Computed values

Crystal; Symmetry; System; Theory; Remark; Result
H_i near the Al₂O₃/Al₀.₂₅Ga₀.₇₅N(0001) interface; -; 5.0 Å into the Al0.25Ga0.75N from interface 2, the N face, (000-1), of Al0.25Ga0.75N against Al2O3, bonded to 1 N at charge +1, bonded to 2 Al + 1 Ga at charge -1; TASK; "one site in one model; one charge is only metastable; the same calculation in HSE06 missed its lab check"; +1/0 CTL relative to the Al₀.₂₅Ga₀.₇₅N VBM 4.00 eV
monoclinic ZrO2; P21/c; Nb on Zr's site next to Sc on Zr's site, charge +1, spin 1/2, about C1 symmetry, nucleus: O with 3 Zr at 2.04 to 2.18 Å, 2.87 Å from the atom with the most spin; HSE06; a lower, rearranged state exists; spin-up minus spin-down p occupation in the atom's PAW sphere 0.029 electrons
the reaction Rh(CH2CHCH2)(CO)* → Rh(CH2CHCH2)* + CO* on Si-terminated MnP-type RhSi(011) (axes b < a < c) precovered with 15.2 Si per nm²; -; 1.58 nm² cell; harmonic transition-state theory on optB88-vdW//rev-vdW-DF2; "the same calculation in rev-vdW-DF2 missed its lab check on clean surfaces' barriers; the surface itself rearranges"; "log10 kf(200 °C) in s⁻¹ 10.2; log10 kf(300 °C) in s⁻¹ 10.8; log10 kf(400 °C) in s⁻¹ 11.3; 300 °C reverse rate constant per site at unit coverages, log10(k/s⁻¹) 9.3"
Mo segregant at the N-terminated Rh(111)/TiN(111) coincidence interface; -; preferred site, area per solute 1.00 nm², surface cell ratio 16:13, relative rotation 13.9°, residual TiN strain -0.4% / -0.4%; r²SCAN; an idealized interface, with no sites tried inside the TiN; "distance from the Mo solute to the nearest N atom 2.07 Å; distance from the Mo solute to the nearest Rh atom 2.61 Å; net atomic charge of the Mo solute (Bader) 1.39 e; Hirshfeld-projected local moment on the Mo impurity atom 0.00 Bohr magnetons; V_Vor(Mo solute) 12.2 Å^3"
a shorted capacitor of polar (Pca21) Hf0.5Zr0.5O2 (001) between O-ended RuO2(100) electrodes; -; 8 cation planes thick, ordered alloy, rutile RuO2 strained to fit the film, abrupt single-domain model, polarization counted from cubic fluorite, with 1/2 N added for each outermost cation at its top interface, polarized away from the top interface; PBEsol on r²SCAN+rVV10 geometries; "not checked against measurements; sensitive to spin"; Ez in the film (+z along the out-of-plane polarization) -6.8 MV/cm
one Nb atom on free-standing monolayer 1H-MoTe2 with O in place of one Te of the upper face; -; -; HSE06+rVV10 on r²SCAN+rVV10 geometries; "not checked against measurements; the top is a crossing of two electronic states; assumes that the spin changes freely"; barrier to cross the sheet from its most stable binding site 4.41 eV
AlN(0001), with three F for every four top Al atoms; -; Cl atom (bonded to B) of intact adsorbed BCl3, coverage 1.00 per nm²; r²SCAN on r²SCAN+rVV10 geometries; "the slab has an unscreened polarization field; a bond of the surface opens"; "ground-state QTAIM charge of Cl -0.65 e; q_Bader(Cl) with the core hole (hole charge included) 0.10 e; ΔN_Bader of the adsorbate (core-hole state minus ground state, overestimates charge transfer) 0.14"
Si(110), with one H on each top Si atom; -; recoil ejection of H from the surface, kick 25° from the outward normal at a random open azimuth to the H atom, which has 1 H-Si bond to the surface and is outermost, 1.25 nm² cell at 0 K, one trajectory after a recoil of 3.763 eV; r²SCAN molecular dynamics; -; "attractive force drawing H back to the surface after 2.47 fs 2.68 eV/Å; attractive force drawing H back to the surface after 5.16 fs 2.31 eV/Å; attractive force drawing H back to the surface after 10.52 fs 0.71 eV/Å; attractive force drawing H back to the surface after 21.75 fs 0.16 eV/Å; attractive force drawing H back to the surface after 46.34 fs 0.03 eV/Å"
additional Cl atom in a-Ta₄N; -; in one cell, at the most stable site, with nearby atoms Ta 2.42, Ta 2.48, Ta 2.48, Ta 2.49, Ta 2.63, N 2.70, Ta 2.74 Å away, without zero-point energy; r²SCAN; "not checked against measurements; a most stable site has a host atom moved to another place, and a lower one may have been missed; a learned potential made the glass"; solution energy per atom at the most stable site relative to Cl₂ gas -0.70 eV
Rh interstitial in a-La₂Si₂O₇; -; charge state 0, averaged over cells; r²SCAN+rVV10 on r²SCAN geometries; "not checked against measurements; a learned potential made the glass"; Em for migration 10 Å away from the lowest-energy site 1.72 eV
A-type La₂O₃; -; vacant oxygen site paired with a hafnium atom occupying a lanthanum lattice site (VO–HfLa), charge -2, spin 3/2, on the O site with 4 La at a mean 2.39 Å, about C3v symmetry, nucleus: O with 5 La at 2.42 to 2.80 Å, 5.28 Å from the atom with the most spin, mean of 3 alike; HSE06; the ground state is unsure; "¹⁷O hyperfine coupling (Axx + Ayy + Azz)/3 1.03 MHz; uniaxial hyperfine constant b of the oxygen-17 nucleus (A∥ = a + 2b) 0.15 MHz; oxygen-17 quadrupole coupling constant (QCC) 1.09 MHz; asymmetry parameter η 0.17; site spin magnetisation (Voronoi-cell integration) -0.005 electrons; spin-up minus spin-down p occupation in the atom's PAW sphere -0.003 electrons"
Al₂Au; #225; vacancy-mediated osmium diffusion, substituting for Al, as a complex with a vacant Al site; r²SCAN; "not checked against measurements; activation energies built on it missed their lab check"; "3D migration barrier 2.79 eV; highest saddle-point energy for solute jumps, relative to the most stable solute–vacancy pair 2.79 eV"
gas-phase dissociation CrO2(NMe2)2⁻ → CrO(NMe2)2 + O⁻; -; -; ωB97M-V//ωB97X-D3(BJ); "not checked against measurements; the double hybrid and the other functionals disagree"; dissociation energy D_0 5.33 eV
the aqueous cleavage of the Ge-O bond of Ge(OH)F2-OSiH3 (a cluster model of SiGe's oxide) by HF; -; 3 further explicit waters, etchant at 1 mol/L, associative path; ωB97M-V/SMD//B3LYP-D4; this method missed its lab check; "ΔG_TS4 relative to the sum of the isolated reactants (Ge-O scission, T = 25 °C) 6.9 kJ mol⁻¹; Gibbs free energy of the product complex relative to the separated reactants at 25 °C -5.5 kJ mol⁻¹"
V_O with added N near the a-Al₂O₃/a-InGa₃Zn₂O₈ interface; -; a-InGa₃Zn₂O₈ side of interface 1, d = 0.3 Å; HSE06; "one site in one model; shallow levels aren't counted; the passivant doesn't stay bonded at the defect; a nearby site is lower; a lower state of another sort isn't counted; includes a wider rearrangement of the stack; a more oxidized form may be more stable; its depth differs with its charge"; stable charge state at the VBM of amorphous InGa₃Zn₂O₈ 5 e
α-cristobalite SiO₂(101) with single silanols (one OH per surface Si) at 4.9 per nm²; -; "reaction O-VCl3* + H2O + H2O → O-VCl2(OH)* + HCl + H2O (co-reactant's ligand exchange; following O-H* + VCl4 → O-VCl3* + HCl; the grafted V is bonded to one O and one OH of the surface), in-plane supercell area 1.63 nm²"; HSE06-D3(BJ)//r²SCAN+rVV10 with a ωB97M-V cluster correction; r2SCAN+rVV10 missed its lab check on barriers; "transition-state energy relative to the adsorbed state 1.02 eV; ETS relative to separated reactants -0.53 eV; energy barrier of the reverse surface reaction, from adsorbed products 0.08 eV; effective energy barrier including the desorption step (largest climb from any state to any later state) 1.54 eV"
4H-SiC; -; carbon self-interstitial paired with a magnesium atom occupying a silicon lattice site (Cᵢ–Mg(Si)), quasi-cubic (k) Si site, total magnetic moment 1 μB for q = +1 and 0 μB for q = 0, metastable configuration for q = 0; HISS; "it has rearranged away from the named sites; such barriers missed their lab check, and real ones can be far lower"; "classical electron capture barrier at charge +1 from the configuration coordinate diagram 2.12 eV; electron capture barrier from Marcus theory (initial charge state +1) 0.64 eV; classical hole capture barrier at charge 0 from the configuration coordinate diagram 0.15 eV; Marcus hole-capture barrier, q = 0 0.17 eV"
aqueous cleavage of the Si-C bond of Si(OH)2F-CH2SiH3 (a cluster model of SiC or SiCO) by OH⁻ with N(CH3)4⁺; -; 3 extra explicit H2O, [preassociated etchant] = 1 M, associative mechanism; ωB97M-V/C-PCM//B3LYP-D4; this method missed its lab check; "Gibbs energy of activation at 25 °C taken as the largest increase from the reactants or any preceding minimum 110.3 kJ mol⁻¹; log10 of the Eyring rate constant per bond (s⁻¹) at 25 °C and 1 M preassociated etchant -6.5"
initially bare Au(111), after adsorbing 10.3 O per nm²; -; 0.87 nm² cell; r²SCAN+rVV10; a rebuilt layer, which a real surface needn't reach; "mean QTAIM (Bader) atomic charge of added O bonded to 3 Au -0.84 e; mean O-Au bond distance for added O coordinated to 3 Au 2.052 Å"
Sn substituting for Cu at the coincidence interface of Al-terminated θ-CuAl2(001) with TiN(001); -; one solute atom per 0.72 nm², matched at 1:4 surface cells, rotated by 0°, TiN strained by 0.3% and 0.3%; r²SCAN; "this method missed its lab check; an idealized interface, with no sites tried inside the TiN"; "ΔW_sep per solute atom (Rice-Wang), solute on the TiN fracture surface, negative for embrittlement -0.51 eV; solute-induced change in the work of separation per unit area, with the solute left on the TiN fracture surface -0.11 J/m²"
a-Ga₂O₃; -; "O atom (bonded to 3 Ga; 3.46 Å from the defect) (the higher in coupling of 2 such) at interstitial H (charge +1; as a hydroxyl; nearest metals Ga at 2.4 Å, Ga at 2.4 Å, Ga at 2.5 Å, Ga at 2.5 Å and Ga at 2.6 Å)"; r²SCAN; "such values missed their lab check; a learned potential made the glass"; "¹⁷O quadrupole coupling constant (C_Q) 5.33 MHz; electric field gradient asymmetry parameter 0.14"
Ga-Zn-O in the amorphous phase (Ga:Zn at. ratio 1:1); -; "Ga atom (neighbours O at 1.81, 1.89 and 1.89 Å; H at 1.83 Å; nearest metal Ga at 2.54 Å; 1.55 Å from the defect) at an O vacancy holding one H (charge 0; as H on metal; the missing O was bonded to 3 Ga; nearest metals Ga at 1.6 Å, Ga at 2.0 Å, Ga at 2.1 Å, Zn at 3.2 Å and Zn at 3.3 Å)"; r²SCAN; "a learned potential made the glass; it may ionize in a larger cell; this form is never the stable one in HSE06"; "s-orbital spin population in the atom's PAW sphere 0.042 electrons; on-site p spin magnetisation within the PAW radius 0.046 electrons; d spin density integrated over the atom's PAW sphere 0.019 electrons"
gaseous ClOF; -; name: fluorooxochlorine; binary-encounter-Bethe (BEB) theory on G0W0 levels//ωB97X-D3(BJ); not checked against measurements; electron energy E_max at peak ionization cross section 97 eV
Ti-doped t-Hf₀.₇₅Zr₀.₂₅O₂ (P42/nmc, 3.12% Ti on cation sites); -; fully relaxed Hf₂₃Zr₈TiO₆₄ supercell, one special quasi-random structure; r²SCAN; not checked against measurements; calculated VBM–CBM gap (counting any defect levels) 3.93 eV